First-principles data

According to r2SCAN+rVV10, an O atom (in CH3O; bonded to C, and to Si of the surface) of reacted MeOH (split into CH3O (on Si) and H (on C)) on bare 4H-SiC(11-20) (coverage 0.93 per nm²) (remark: other products may be lower) has a r(O-C) of 1.42 angstrom, an adsorbate–surface O–Si bond length of 1.65 angstrom and a height h above the top non-H atom of the adsorbate-free slab of 1.4 angstrom.

According to rev-vdW-DF2, Ru(PF$_{3}$)$_{5}$ on H-precovered Ru(0001) (7.5 H/nm²) (simulation cell of 1.59 nm² in the surface plane) has a longest ruthenium-phosphorus bond length in the adsorbate of 2.26 angstrom and a longest fluorine-phosphorus bond length in the adsorbate of 1.59 angstrom.

At the DD-r2SCAN level, a titanium dopant on a zirconium site adjacent to interstitial oxygen (Ti$_{\mathrm{Zr}}$–O$_{\mathrm{i}}$) in monoclinic ZrO$_{2}$ (ground-state structure at each charge state q) (remark: not checked against measurements) shows a lowest eigenvalue of the elastic dipole tensor in charge state -2, with the Fermi level at the VBM (positive for lattice expansion) of -7.4 eV, an elastic dipole tensor, middle principal component, q = -2, E$_{F}$ at VBM, positive if the defect expands the lattice of -4.2 eV and a P$_{max}$(q = -2, E$_{F}$ = E$_{VBM}$), largest eigenvalue of the elastic dipole tensor (positive = expansion) of 2.7 eV.

At the rev-vdW-DF2 level, the reaction Ni(dmap)2* → Ni(dmap)* + dmap* on Al-terminated NiAl(100) (dmap: 1-dimethylamino-2-propoxide) (remark: this method puts whole depositions too far uphill; a bond is so stretched that an adsorbate may be little more than its pieces) shows a reaction energy relative to isolated adsorbed species, without coadsorbate interactions of -0.78 eV.

At the DFT-r2SCAN level, an O vacancy with added N near the interface of La-doped HfO$_{2}$/SiO$_{2}$ on Si(001) (0.2 Å into a-HfO$_{2}$ from interface 2 (first SiO$_{2}$-HfO$_{2}$ interface)) (remark: one site in one model; includes a wider rearrangement of the stack; a lower structure may be missing; not checked against measurements) shows an energy change on passivation, with atoms exchanged with N$_{2}$ molecules and the Fermi level at the centre of the silicon band gap (negative if energy is released) of 0.30 eV and an energy of passivation by NH$_{3}$ with elimination of 3/2 H$_{2}$ (E$_{F}$ midway between the Si VBM and CBM, negative if exothermic) of 1.29 eV.

According to rev-vdW-DF2, the band of the symmetric C-H stretch of CH3 bonded to C (6 modes per cell) at the reacting site after the step O-H* + Hf(NEt2)4 → O-Hf(NEt2)3* + HNEt2 on α-cristobalite SiO$_{2}$(101) surface with 4.9 single silanol groups per nm² (lateral cell size 1.6 nm²) (remark: not checked against measurements; the product may have lower forms) has an IR intensity per cell with the field normal to the surface of 33 km/mol.

At the LAK on r2SCAN geometries level, an O atom (bonded to 2 Ga and 1 Zn; 3.44 Å from the defect) at interstitial H (charge -1; as H on metal; nearest metals Zn at 1.6 Å, Ga at 1.8 Å, Ga at 2.9 Å, Zn at 3.1 Å and Zn at 3.2 Å) in amorphous Ga-Zn oxide (Ga:Zn = 2:1) (remark: such values missed their lab check; a learned potential made the glass; usually not the lowest form at this charge) shows a NQCC C_Q for ¹⁷O of 5.59 MHz.

According to PBEsol on HSE06 geometries, a bismuth-vacancy complex (Bi$_{\mathrm{Ge}}$–V$_{\mathrm{Ge}}$) in Ge (at the measured lattice, charge -2, spin 1/2, about Cs symmetry, nucleus: Ge with 4 Ge at 2.45 to 2.46 Å, 4.26 Å from the atom with the most spin, mean of 2 alike) (remark: probably depends on the cell's size; sensitive to the k-mesh; the isotropic part lacks core polarization) has a ⁷³Ge isotropic HF parameter a of -3.58 MHz and a ⁷³Ge axial hyperfine parameter b (defined by A∥ = a + 2b) of -0.96 MHz.

According to TASK, substitutional In on an Hf site near the amorphous HfO$_{2}$/amorphous InGaZnO$_{4}$ interface (0.4 Å deep in the a-HfO$_{2}$ layer measured from interface 1, bonded to 6 O) (remark: one site in one model; includes a wider rearrangement of the stack; involves a charge at which the stack's own anions bond to each other; not converged with the cell's size; the same calculation in HSE06 missed its lab check) has a disproportionation energy U_eff for 2 D^q → D^(q+1) + D^(q−1), q = 0 of -0.16 eV.

According to DFT-r2SCAN, a silicon dopant on an aluminum site adjacent to a zinc dopant on an aluminum site (Si$_{\mathrm{Al}}$–Zn$_{\mathrm{Al}}$) in sapphire (Al$_{2}$O$_{3}$) (defect charge +1, C1 point symmetry) has a mean Si–O distance (defect Si to 3 O neighbours) of 1.756 angstrom and a net integrated spin magnetization of 1 μ_B.

At the DFT-r2SCAN level, an O atom (bonded to 2 Ga and 1 Zn; 3.96 Å from the defect) at an O vacancy with one H 2.5 Å away (charge +1; as H on metal; the missing O was bonded to 3 Ga; the metals nearest to the vacant site are Ga at 1.8 Å, Ga at 2.2 Å, Ga at 2.3 Å, Zn at 2.8 Å and Ga at 3.1 Å) in amorphous oxide with a metal composition of In:Ga:Zn = 1:4:1 (remark: such values missed their lab check; a learned potential made the glass) shows a NQCC C_Q for ¹⁷O of -4.92 MHz and an asymmetry parameter of the nuclear quadrupole interaction of 0.45.

According to TASK on r2SCAN+rVV10 geometries, FE ZrO$_{2}$(111) (Pca2_1) between (111)-oriented palladium plates with no voltage across them (6 cation layers thick, fcc Pd strained to match the film, abrupt interfaces, single domain, polarization referenced to cubic fluorite) (remark: not checked against measurements) has an out-of-plane electric field in the film (negative when opposite to the polarization) of -1.1 MV/cm.

According to harmonic transition-state theory on r2SCAN+rVV10//rev-vdW-DF2, the reaction AlH3(N(CH3)3)* → AlH2(N(CH3)3)* + H* on Al-terminated γ-TiAl(110) precovered with 6.6 I per nm² (simulation cell of 1.37 nm² in the surface plane) (remark: the same calculation in rev-vdW-DF2 missed its lab check on clean surfaces' barriers; the layer rearranges into a higher form than its reference, and a lower one may exist; it may split as it lands; the surface itself rearranges; may include a further rebuilding of the surface; no saddle was found on the path; the slab's lower magnetic state isn't used; may be too fast, as any rise to the separated fragments isn't counted) has a decadic logarithm of the forward rate coefficient in s⁻¹ at 200 °C of 12.1, a decadic logarithm of the forward rate coefficient in s⁻¹ at 300 °C of 12.3 and a decadic logarithm of the forward rate coefficient in s⁻¹ at 400 °C of 12.5.

At the DFT-HSE06 level, a magnesium dopant on a gallium site adjacent to a zinc dopant on a gallium site (Mg$_{\mathrm{Ga}}$–Zn$_{\mathrm{Ga}}$) in GaN (charge -1, spin 1/2, about C1 symmetry, nucleus: Ga with 4 N at 1.94 to 1.96 Å, 4.86 Å from the atom with the most spin) (remark: the isotropic part lacks core polarization) shows a ⁶⁹Ga A-tensor eigenvalue of least magnitude of -9.40 MHz, a ⁶⁹Ga principal hyperfine coupling constant (second largest in magnitude) of -20.3 MHz and a ⁶⁹Ga principal hyperfine coupling constant (largest in magnitude) of -21.3 MHz.

At the DFT-r2SCAN level, the W atom adsorbed on Si-terminated WSi$_{2}$(112) (C11b phase) (surface atoms displaced to the lowest-energy structure found in the as-cut cell) (remark: not checked against measurements; its lowest form is W on Si's site plus Si adatom; a lower path may exist; may depend on the cell's size; uses lower magnetic states in which it wasn't relaxed; this form of the face wouldn't be stable in equilibrium) shows an attempt frequency ν$_{0}$ (Vineyard) across [11$\bar{1}$] of 93 THz and an unstable-mode frequency at the saddle point, across [11$\bar{1}$] (magnitude) of 3.2 THz.

According to DFT (LDA), a bilayer of ZrSSe (S-Zr-Se from the bottom) on ZrSSe (Se-Zr-S from the bottom) midway between AcB CbA and AcB AcB stacking (site letters run upward through the stack, cations lowercase and anions uppercase) (remark: not checked against measurements) has a ΔE vs. AcB CbA stacking of -7.47 meV per unit cell and a distance from the top atomic plane of the lower layer to the bottom atomic plane of the upper layer of 2.947 angstrom.